Calculated properties

At the CHGNet 0.3.0+D3(BJ) (machine-learned potential) level, bismoclite (BiOCl) shows an elastic stiffness constant C<sub>11</sub> of 94.33 GPa, an elastic stiffness constant C<sub>12</sub> of 60.90 GPa, an elastic stiffness constant C<sub>13</sub> of 37.49 GPa, an elastic stiffness constant C<sub>33</sub> of 37.20 GPa and an elastic stiffness constant C<sub>44</sub> of -13.17 GPa.